DFT results

CdZn2S3 [P3m1], +1.6% biaxial strain in the (0001) plane, other dimensions held by HSE06@PBE -> theoretical Eg (direct) 2.463 eV
CuCoNi₂ [R-3m] by DFT (PBEsol) -> c-axis Drude plasma frequency 5.830 eV, product of resistivity and electron mean free path, averaged over directions 5.809 10⁻¹⁶ Ω m², ρλ figure of merit for basal-plane transport 5.029 10⁻¹⁶ Ω m², product of resistivity and electron mean free path along the c direction 8.421 10⁻¹⁶ Ω m²
Tl₂TaNbS₅O [Pmmm] by PET-OMAD-S (machine-learned potential) -> volume per atom 20.7 Å3/atom
B₂NP [Cmm2] by DFT-LDA (remark: doubtful: it includes the strain energy of another functional's geometry) -> enthalpy of formation -0.34 eV/atom